First-principles data

A surface Hf atom (bonded to 6 O, and to Cl of the adsorbate; 1.2 Å below the adsorbate-free surface's top heavy atom; one of 2 alike) beside the adsorbed product of the step HfCl3* → HfCl2* + Cl* (earlier: HfCl4 dissociates at its bond to Cl) on bare monoclinic HfO2(-111) (coverage 0.76 per nm²) was studied in PBEsol ΔSCF on r²SCAN+rVV10 geometries (remark: its lab check passed, but had no case like this; the product may have lower forms; less sure for a transition metal in a compound), where its binding energy offset of the hafnium 4f7/2 photoemission peak from the substrate's own peak equals 0.14 eV.